Computed values

With r2SCAN molecular dynamics, we obtain for the recoil ejection of HfF(OH) from the surface of amorphous HfO2 with 6.7 OH per nm², then modified (added HF: 1.7 per nm²) (HfF(OH) recoiling as a unit along the outward normal, bound to the surface by 4 Hf–O bonds, its Hf initially 2.06 Å below the uppermost atom, 1.19 nm² supercell at 0 K) (remark: not checked against measurements; may be off, as the trajectory didn't conserve energy well; a learned potential made the glass) an outward kinetic energy left to the HfF(OH)3 once it has escaped (estimated after a recoil of 10.69 eV) of 0.04 eV.